Calculations on a surface Ga atom (bonded to 3 N, and to O of the adsorbate; 0.1 Å below the adsorbate-free surface's top heavy atom) beside reacted AlMe2(OiPr) (split into C4H10AlO (on Ga and N) and CH3 (on Ga)) on clean GaN(10-10) (coverage 1.01 per nm²) with PBEsol ΔSCF on r²SCAN+rVV10 geometries (remark: its lab check passed, but had no case like this; its calibration, in a metal, may not carry over; other products may be lower) yield a Ga 2p3/2 BE (vs. E_vac of the adsorbate-free surface, one-point calibration to experiment) of 1121.77 eV.
Calculations on a Ga atom (in C2H6Ga; bonded to 2 C, and to 2 O of the surface) of the adsorbed product of the step O-H* + GaMe3 → O-GaMe2* + CH4 on hydroxylated m-HfO2(-111) termination (per nm²: 2.3 terminal OH, 2.3 μ-OH, 2.3 H2O) (coverage 0.76 per nm²) with r²SCAN ΔSCF on r²SCAN+rVV10 geometries (remark: its lab check passed, but had no case like this; its calibration, in a metal, may not carry over; the product may have lower forms) yield a Ga 2p3/2 BE (vs. E_vac of the adsorbate-free surface, one-point calibration to experiment) of 1121.84 eV.
Calculations on a surface Ga atom (bonded to 3 As, and to O of the adsorbate; 0.6 Å below the adsorbate-free surface's top heavy atom) beside intact adsorbed MoO2Cl2 on clean In0.5Ga0.5As(110) (coverage 0.69 per nm²) with PBEsol ΔSCF on r²SCAN+rVV10 geometries (remark: its lab check passed, but had no case like this; the alloy is an ordered stand-in; its calibration, in a metal, may not carry over) yield a Ga 2p3/2 BE (vs. E_vac of the adsorbate-free surface, one-point calibration to experiment) of 1121.60 eV.
Calculations on a surface Ga atom (bonded to 3 O, and to N of the adsorbate; 0.1 Å below the adsorbate-free surface's top heavy atom) beside intact adsorbed pyridine on bare β-Ga2O3(010) (coverage 0.73 per nm²) with r²SCAN ΔSCF on r²SCAN+rVV10 geometries (remark: its lab check passed, but had no case like this; the surface is metastable, as it has a lower form; its calibration, in a metal, may not carry over) yield a Ga 2p3/2 BE (vs. E_vac of the adsorbate-free surface, one-point calibration to experiment) of 1123.00 eV.